{"compound": "SrIn14TcO24", "space_group": "P-1, no. 2", "method": "DFT-r2SCAN", "remark": "the magnetic order is undecided", "largest local moment [μ_B]": 1.77, "saturation magnetisation μ_0M_s [T]": 0.07, "magnetic energy difference ΔE = E_other − EFM (lowest-energy other order) [meV per magnetic atom]": 0.0}
{"compound": "La4GeV3O16", "space_group": "C222, no. 21", "method": "r2SCAN+U", "remark": "the magnetic order is undecided", "largest local moment [μ_B]": 0.16, "saturation magnetisation μ_0M_s [T]": 0.03, "unsigned degree of spin polarisation at EF [%]": 89, "magnetic energy difference ΔE = E_other − EFM (lowest-energy other order) [meV per magnetic atom]": 1}
{"compound": "Mn10Si9BN20", "space_group": "I-4, no. 82", "method": "DFT-r2SCAN", "largest local moment [μ_B]": 3.73, "saturation magnetisation μ_0M_s [T]": 0.00, "unsigned degree of spin polarisation at EF [%]": 3, "magnetic energy difference ΔE = E_other − EFM (lowest-energy other order) [meV per magnetic atom]": -349}
{"compound": "Mn7SiSb2", "space_group": "I4mm, no. 107", "method": "DFT-r2SCAN", "largest local moment [μ_B]": 4.15, "saturation magnetisation μ_0M_s [T]": 0.18, "unsigned degree of spin polarisation at EF [%]": 51, "magnetic energy difference ΔE = E_other − EFM (lowest-energy other order) [meV per magnetic atom]": -134}
{"compound": "TiWO4", "space_group": "I41md, no. 109", "method": "DFT-r2SCAN", "largest local moment [μ_B]": 0.61, "saturation magnetisation μ_0M_s [T]": 0.00, "unsigned degree of spin polarisation at EF [%]": 0.00, "magnetic energy difference ΔE = E_other − EFM (lowest-energy other order) [meV per magnetic atom]": -28}
{"compound": "KNi20N4", "space_group": "P4/mmm, no. 123", "method": "DFT-r2SCAN", "remark": "the magnetic order is undecided", "largest local moment [μ_B]": 0.84, "saturation magnetisation μ_0M_s [T]": 0.32, "unsigned degree of spin polarisation at EF [%]": 66, "magnetic energy difference ΔE = E_other − EFM (lowest-energy other order) [meV per magnetic atom]": 0.0}
{"compound": "LiTa2Se4", "space_group": "Pmma, no. 51", "method": "DFT-r2SCAN", "largest local moment [μ_B]": 0.18, "saturation magnetisation μ_0M_s [T]": 0.00, "unsigned degree of spin polarisation at EF [%]": 0.00, "magnetic energy difference ΔE = E_other − EFM (lowest-energy other order) [meV per magnetic atom]": -6}
{"compound": "Al3VO6", "space_group": "R3, no. 146", "method": "DFT-r2SCAN", "largest local moment [μ_B]": 1.51, "saturation magnetisation μ_0M_s [T]": 0.00, "magnetic energy difference ΔE = E_other − EFM (lowest-energy other order) [meV per magnetic atom]": -3}
{"compound": "Mo2O3", "space_group": "Ia-3", "method": "r2SCAN+U", "largest local moment [μ_B]": 1.79, "saturation magnetisation μ_0M_s [T]": 0.00}
{"compound": "Co5Pt4Ge", "space_group": "P4/m", "method": "DFT-r2SCAN", "largest local moment [μ_B]": 2.16, "saturation magnetisation μ_0M_s [T]": 0.98, "unsigned degree of spin polarisation at EF [%]": 58, "magnetic energy difference ΔE = E_other − EFM (lowest-energy other order) [meV per magnetic atom]": 44}
{"compound": "(H3O)PbFe5(HSO4)6(SO4)6", "space_group": "P1, no. 1", "method": "r2SCAN+U+rVV10", "remark": "the magnetic order is undecided", "largest local moment [μ_B]": 4.04}
{"compound": "CaMnO2", "space_group": "R-3m, no. 166", "method": "r2SCAN+U", "largest local moment [μ_B]": 4.31, "saturation magnetisation μ_0M_s [T]": 0.00, "magnetic energy difference ΔE = E_other − EFM (lowest-energy other order) [meV per magnetic atom]": -11}
{"compound": "Zn2FeInO5", "space_group": "P63/mmc, no. 194", "method": "DFT-HSE06", "largest local moment [μ_B]": 3.85, "saturation magnetisation μ_0M_s [T]": 0.00, "magnetic energy difference ΔE = E_other − EFM (lowest-energy other order) [meV per magnetic atom]": -195}
{"compound": "KCa8Cu7F32", "space_group": "Cmmm, no. 65", "method": "r2SCAN+U", "remark": "the magnetic order is undecided", "largest local moment [μ_B]": 0.80, "saturation magnetisation μ_0M_s [T]": 0.04, "magnetic energy difference ΔE = E_other − EFM (lowest-energy other order) [meV per magnetic atom]": 0.0}
{"compound": "CeCoGa", "space_group": "Pnma", "method": "DFT-r2SCAN", "largest local moment [μ_B]": 1.11, "saturation magnetisation μ_0M_s [T]": 0.00, "unsigned degree of spin polarisation at EF [%]": 0.00}
{"compound": "Zn2Mn3O8", "space_group": "P63mc", "method": "DFT-HSE06", "remark": "the magnetic order is undecided", "largest local moment [μ_B]": 2.59, "saturation magnetisation μ_0M_s [T]": 0.79, "magnetic energy difference ΔE = E_other − EFM (lowest-energy other order) [meV per magnetic atom]": 0.0}
{"compound": "Ca7BeMn8Te8O48", "space_group": "P1, no. 1", "method": "r2SCAN+U", "remark": "the magnetic order is undecided", "largest local moment [μ_B]": 2.61, "saturation magnetisation μ_0M_s [T]": 0.00, "magnetic energy difference ΔE = E_other − EFM (lowest-energy other order) [meV per magnetic atom]": -1}
{"compound": "LaMnBi2", "space_group": "P4/nmm, no. 129", "method": "DFT-r2SCAN", "remark": "the magnetic order is undecided", "largest local moment [μ_B]": 4.27, "saturation magnetisation μ_0M_s [T]": 0.00, "unsigned degree of spin polarisation at EF [%]": 0.00, "magnetic energy difference ΔE = E_other − EFM (lowest-energy other order) [meV per magnetic atom]": -1}
{"compound": "Mn4NiBi4", "space_group": "P4/mcc", "method": "DFT-r2SCAN", "largest local moment [μ_B]": 3.61, "saturation magnetisation μ_0M_s [T]": 0.00, "unsigned degree of spin polarisation at EF [%]": 0.00, "magnetic energy difference ΔE = E_other − EFM (lowest-energy other order) [meV per magnetic atom]": -16}
{"compound": "PrCoSi", "space_group": "P4/nmm, no. 129", "method": "DFT-r2SCAN", "remark": "4f moments left out", "largest local moment [μ_B]": 0.87, "saturation magnetisation μ_0M_s [T]": 0.00, "unsigned degree of spin polarisation at EF [%]": 0.00, "magnetic energy difference ΔE = E_other − EFM (lowest-energy other order) [meV per magnetic atom]": -11}
{"compound": "MnAuS2", "space_group": "R-3m, no. 166", "method": "DFT-r2SCAN", "remark": "the magnetic order is undecided", "largest local moment [μ_B]": 3.84, "saturation magnetisation μ_0M_s [T]": 0.58, "unsigned degree of spin polarisation at EF [%]": 100, "magnetic energy difference ΔE = E_other − EFM (lowest-energy other order) [meV per magnetic atom]": 2}
{"compound": "Y5Pd2Au", "space_group": "P4/ncc, no. 130", "method": "DFT-r2SCAN", "largest local moment [μ_B]": 0.06, "saturation magnetisation μ_0M_s [T]": 0.05, "unsigned degree of spin polarisation at EF [%]": 6, "magnetic energy difference ΔE = E_other − EFM (lowest-energy other order) [meV per magnetic atom]": 8}
{"compound": "Ti3Cd", "space_group": "Pm-3n, no. 223", "method": "DFT-r2SCAN", "largest local moment [μ_B]": 0.51, "saturation magnetisation μ_0M_s [T]": 0.00, "unsigned degree of spin polarisation at EF [%]": 0.00, "magnetic energy difference ΔE = E_other − EFM (lowest-energy other order) [meV per magnetic atom]": -13.9}
{"compound": "MnInPO4", "space_group": "Pna21, no. 33", "method": "r2SCAN+U", "largest local moment [μ_B]": 4.07, "saturation magnetisation μ_0M_s [T]": 0.00, "magnetic energy difference ΔE = E_other − EFM (lowest-energy other order) [meV per magnetic atom]": -5}
{"compound": "Cs4Ca4La10Te15", "space_group": "P-3m1, no. 164", "method": "r2SCAN+rVV10", "remark": "the magnetic order is undecided", "largest local moment [μ_B]": 0.09, "saturation magnetisation μ_0M_s [T]": 0.01, "unsigned degree of spin polarisation at EF [%]": 9}
{"compound": "K5As4", "space_group": "P21/c", "method": "r2SCAN+rVV10", "remark": "the magnetic order is undecided", "largest local moment [μ_B]": 0.05, "saturation magnetisation μ_0M_s [T]": 0.04, "unsigned degree of spin polarisation at EF [%]": 26}
{"compound": "GdSc14TiO24", "space_group": "P1", "method": "DFT-r2SCAN", "remark": "the magnetic order is undecided", "largest local moment [μ_B]": 6.82, "saturation magnetisation μ_0M_s [T]": 0.15, "magnetic energy difference ΔE = E_other − EFM (lowest-energy other order) [meV per magnetic atom]": -2}
{"compound": "La23RuO24(O2)12", "space_group": "Pm, no. 6", "method": "DFT-r2SCAN", "remark": "the magnetic order is undecided", "largest local moment [μ_B]": 2.97, "saturation magnetisation μ_0M_s [T]": 0.05, "magnetic energy difference ΔE = E_other − EFM (lowest-energy other order) [meV per magnetic atom]": 0.0}
{"compound": "Y2CoIn", "space_group": "P4/mmm", "method": "DFT-r2SCAN", "remark": "the magnetic order is undecided", "largest local moment [μ_B]": 1.55, "saturation magnetisation μ_0M_s [T]": 0.10, "unsigned degree of spin polarisation at EF [%]": 10, "magnetic energy difference ΔE = E_other − EFM (lowest-energy other order) [meV per magnetic atom]": 0.0}
{"compound": "YCo", "space_group": "R-3m, no. 166", "method": "DFT-r2SCAN", "largest local moment [μ_B]": 1.61, "saturation magnetisation μ_0M_s [T]": 0.00, "unsigned degree of spin polarisation at EF [%]": 0.00, "magnetic energy difference ΔE = E_other − EFM (lowest-energy other order) [meV per magnetic atom]": -33, "experimental value": "YCo (amorphous): saturation moment per atom 0.3 μB (film, 4.2 K)"}
{"compound": "Mg2Ti7O15", "space_group": "P21/m", "method": "DFT-r2SCAN", "largest local moment [μ_B]": 0.46, "saturation magnetisation μ_0M_s [T]": 0.08, "unsigned degree of spin polarisation at EF [%]": 99}
{"compound": "Ti3CuAu2", "space_group": "Pmma, no. 51", "method": "DFT-r2SCAN", "remark": "the magnetic order is undecided", "largest local moment [μ_B]": 0.93, "saturation magnetisation μ_0M_s [T]": 0.00, "unsigned degree of spin polarisation at EF [%]": 0.00}